Within r²SCAN, Ba2 Ga3 Mg1 Pt4 (space group P-4m2, no. 115) is found to have a 5p orbital population per Ba atom (occupied states) of 5.9, an EF-referenced center of mass of the occupied Ba 5p partial DOS of -13.40 eV, a 5d orbital population per Pt atom (occupied states) of 9.2, an EF-referenced center of mass of the occupied Pt 5d partial DOS of -3.29 eV, a 4s orbital population per Ga atom (occupied states) of 1.4 and an EF-referenced center of mass of the occupied Ga 4s partial DOS of -6.54 eV.
B2 La1 Ru3 (space group P6/mmm, no. 191) was studied in r²SCAN, where its 2p orbital population per B atom (occupied states) equals 2.3 and its EF-referenced center of mass of the occupied B 2p partial DOS equals -3.64 eV.
Gd1 H8 N4 Na1 (space group C2/c, no. 15) was studied in r²SCAN, where its 1s orbital population per H atom (occupied states) equals 0.4 and its centre of gravity of the occupied H 1s states with respect to the top of the valence band equals -5.66 eV.
Cu2 I4 Te1 (space group I4/m, no. 87) was studied in r2SCAN+rVV10, where its 5p orbital population per I atom (occupied states) equals 5.2 and its centre of gravity of the occupied I 5p states with respect to the top of the valence band equals -3.08 eV.
Within r²SCAN, Cr1 Ir1 N1 V2 (space group P4/mmm, no. 123) is found to have a 2p orbital population per N atom (occupied states) of 4.1 and an EF-referenced center of mass of the occupied N 2p partial DOS of -6.50 eV.
La1 Pt5 Si2 (space group Immm, no. 71) was studied in r²SCAN, where its 5d orbital population per La atom (occupied states) equals 2.1, its EF-referenced center of mass of the occupied La 5d partial DOS equals -3.31 eV, its 4f orbital population per La atom (occupied states) equals 0.2, its EF-referenced center of mass of the occupied La 4f partial DOS equals -2.60 eV, its 5d orbital population per Pt atom (occupied states) equals 9.0 and its EF-referenced center of mass of the occupied Pt 5d partial DOS equals -4.08 eV.
Within r2SCAN+rVV10, Co1 K5 O2 S1 (space group P4/mmm, no. 123) is found to have a 3p orbital population per K atom (occupied states) of 5.9, a centre of gravity of the occupied K 3p states with respect to the top of the valence band of -14.93 eV, a 3d orbital population per Co atom (occupied states) of 7.5, a centre of gravity of the occupied Co 3d states with respect to the top of the valence band of -1.79 eV, a 2p orbital population per O atom (occupied states) of 5.2 and a centre of gravity of the occupied O 2p states with respect to the top of the valence band of -3.67 eV.
Ti2NiAs2 (space group P63/mmc) was studied in r²SCAN, where its 4p orbital population per As atom (occupied states) equals 3.9 and its EF-referenced center of mass of the occupied As 4p partial DOS equals -4.57 eV.